crystal; symmetry; system; experiment; method; computed maximum gap around the Fermi energy [eV]; computed occupied-unoccupied gap [eV]
rhombohedral Ga5AlN5P; R3; P_N^× defect (site 3 of 3), supercell of 24 atoms; -; DFT-LDA; 0.704; 0.704
HfSSe; -; I substituting for S in a sheet, 25% I; -; RPBE; 0.602; 0.000
tetragonal perovskite SrHfO3; -; Ca_Sr defect, sublattice concentration 1/6; undoped SrHfO3 (cubic perovskite, Pm-3m): band gap 6.1 eV; hybrid DFT (HSE06); 5.751; 5.751
rhombohedral InGaZnO4; R3m; -; InGaZnO4 (R-3m): band gap 3.5 eV (single crystal); r²SCANh; 2.793; 2.793